{"formula": "ScNbGa2", "case": "(110)-oriented slab, film thickness ~8 Å", "xc": "DFT-PBE", "electron work function [eV]": 3.73}
{"formula": "SnSi7C8", "sg": "F-43m, No. 216", "xc": "DFT-PBE", "electron effective mass m* [mₑ]": 0.34}